formula; symmetry; system; method; remark; substitutional energy [eV]
SnAuZr4C2; P-6m2; Pd_Au center, 1-in-4 replacement; DFT (PBEsol); -; 0.05
HfSnO4; Pmmm; Bi substituting for Hf (site 2 of 2), 1 in 4; HSE06 hybrid DFT; doubtful: it includes the strain energy of another functional's geometry; 9.50